Calculated properties

LiCeCu2P2, (11-20) film, about 8 Å thick, with La for the outermost Ce by HSE06 => VBM depth below vacuum 3.47 eV
ScAuSnS₂Se (010) surface (Cmcm), 21.0 Å thin film by r2SCAN+SOC => VBM depth below vacuum 4.93 eV
In4AlAs2Sb3 (Imm2), (100) surface, 4.4 Å film by LDA => VBM depth below vacuum 4.87 eV
BaScAuTe₃ (110) surface (Cmcm), 4.2 Å thin film by PBEsol (remark: doubtful: the cells may differ in a second way, such as a distortion that only some of them made, so their differences needn't come from the stated change) => VBM depth below vacuum 4.45 eV
YAuO (P4/nmm), (100) surface, 7.6 Å film by r2SCAN+rVV10 => VBM depth below vacuum 4.03 eV
Li₂InSbSe₄ (100) surface (I4̄m2), 8.4 Å thin film by HSE06 (remark: doubtful: this k-mesh is coarse for a metal) => VBM depth below vacuum 4.88 eV
YHOS (010) surface (P2₁/m), 9.7 Å thin film by r2SCAN+D3(BJ)-ATM => VBM depth below vacuum 5.10 eV
ScInS3, sheet by LDA => VBM depth below vacuum 6.61 eV